Calculated properties

reaction Ir(EtCp)(chd)* + O* → Ir(cyclo[C(CH2CH2)CHCHCHCH])(chd)* + OH* on Ir(100), chd: 1,3-cyclohexadiene by harmonic transition-state theory on r2SCAN+rVV10//rev-vdW-DF2 (remark: the same calculation in rev-vdW-DF2 missed its lab check on barriers; an adsorbed state has a lower form, perhaps behind a barrier) => log10 of the forward rate constant in s⁻¹ at 200 °C, per site at unit coverages 3.6, log10 of the forward rate constant in s⁻¹ at 300 °C, per site at unit coverages 5.1, log10 of the forward rate constant in s⁻¹ at 400 °C, per site at unit coverages 6.2